Simulation summary

At the HSE06 level, a Hf-on-Nb substitution (6-fold site) in Ba2Nb2O7 (space group Cmc21) (site fraction 1/8) shows a lattice parameter along the a axis of 4.024 Å, a b-axis lattice constant of 5.939 Å, a unit cell dimension c of 14.09 Å, an average distance from the impurity site to the 6 nearest atoms of 2.087 Å and a ΔV/V (per-atom volumes) of 0.121 %.
At the r2SCAN level, Mg3PdAl3Sn2 (space group P-62m) shows a bulk modulus B of 68 GPa.
At the PBEsol level, a Pb-on-Na substitution (site 1 of 3) in Na2UF6 (space group P-3) (site fraction 1/8) shows a lattice parameter along the a axis of 6.146 Å, a unit cell dimension c of 7.229 Å, an average distance from the impurity site to the 6 nearest atoms of 2.439 Å and a ΔV/V (per-atom volumes) of 2.835 %.
At the HSE06 level, the (11-20) surface of Pt2Al3 (space group P-3m1) (6.3 Å film) (remark: doubtful) shows an electronic density of states near the Fermi level (within about 0.2 eV) of 0.211 states/eV per atom.